Simulation summary

Sn on Si's site next to interstitial Cu in diamond cubic Si (Fd-3m) (charge +1) was studied in r2SCAN (remark: such values missed their lab check; one k-point can split like atoms by about 0.3 eV; the frozen core may make Si's shifts 10 to 20% too large), where its initial-state Si 2p binding-energy shift from the perfect crystal (mean over 2 atoms 2.1 Å from the defect's centre) equals 0.43 eV, its initial-state Si 2p binding-energy shift from the perfect crystal (mean over 4 atoms 3.1 Å from the defect's centre) equals 0.46 eV, its initial-state Si 2p binding-energy shift from the perfect crystal (mean over 2 atoms 3.4 Å from the defect's centre) equals 0.55 eV, its initial-state Si 2p binding-energy shift from the perfect crystal (mean over 2 atoms 3.5 Å from the defect's centre) equals 0.20 eV, its initial-state Si 2p binding-energy shift from the perfect crystal (one atom 4.2 Å from the defect's centre) equals 0.48 eV and its initial-state Si 2p binding-energy shift from the perfect crystal (mean over 3 atoms 4.9 Å from the defect's centre) equals 0.21 eV.